Task: estimate the r²SCAN with HSE06 band edges result for interstitial H in TaVO5 (P21/c) (in the growth that favours it most) (remark: further charges may be stable).
Answer: defect formation enthalpy with the Fermi energy at midgap -0.71 eV